DFT results

BaSe<sub>3</sub>Y<sub>2</sub> in P-3m1, #164
functional: WC
mean density of states in a window of roughly ±0.2 eV centred on E<sub>F</sub>: 0.414 states/eV per atom